Simulation summary

- ZrSiO$_{4}$ [#141]: PBEsol, quasi-harmonic to first order PBEsol linear thermal expansion coefficient along the c axis at 300 K 4.5 ppm/K [measured: linear thermal expansion coefficient = 6 10⁻⁶/K (zircon, along c, 293 K)]